Compound & Case & Method & Remark & Cumulative average reaction energy up to this coverage, starting from zero [eV] \\
\hline
Ru(10-10) slab, initially bare, with Br surface coverage of 1.1 atoms per square nanometre & reaction 1/2 Br2(g) → Br(surface), 0.92 nm² cell & RPBE//r²SCAN+rVV10 & r2SCAN+rVV10 missed its lab check; r2SCAN+rVV10's magnetism here may be an artefact & -2.06 \\